Computed values

Crystal	Space group	System	Theory	¹⁷O HFC principal value Aii (lowest in magnitude) [MHz]	¹⁷O HFC principal value Aii (second largest in magnitude) [MHz]	¹⁷O principal hyperfine coupling constant (largest in magnitude) [MHz]	Core-polarization contribution to the ¹⁷O isotropic hyperfine coupling constant [MHz]
alpha-Al2O3	R-3c	Pt on Al's site, charge 0, spin 1/2, about C1 symmetry, nucleus: O with 3 Al at 1.84 to 1.99 Å and 1 Pt at 2.00 Å, 2.0 Å from the atom with the most spin, mean of 2 alike	HSE	-7.40	-7.54	-16.7	1.66